Calculated properties

Task: estimate the r2SCAN on HSE06 geometries result for the N_C-Ti_Si complex in 4H-carborundum [P6_3mc] (4H polytype, charge 0, spin 1/2, on the hexagonal site of C and the quasi-cubic site of Si, about Cs symmetry, nucleus: Si with 4 C at 1.83 to 1.90 Å, 3.11 Å from the atom with the most spin, mean of 2 alike) (remark: rough, as it's sensitive to the k-mesh; the isotropic part lacks core polarization).
Answer: Fermi-contact hyperfine coupling a for silicon-29 -34.2 MHz and b(²⁹Si) (A∥ = a + 2b) -1.46 MHz

Task: estimate the DD-PBE0 on HSE06 geometries result for Sb on Si's site next to Se on Si's site in diamond cubic Si [Fd-3m] (charge 0, spin 1/2, about C3v symmetry, nucleus: Si with 4 Si at 2.35 to 2.36 Å, 3.86 Å from the atom with the most spin, mean of 3 alike) (remark: probably depends on the cell's size; the isotropic part lacks core polarization).
Answer: Fermi-contact hyperfine coupling a for silicon-29 -12.9 MHz and b(²⁹Si) (A∥ = a + 2b) -0.73 MHz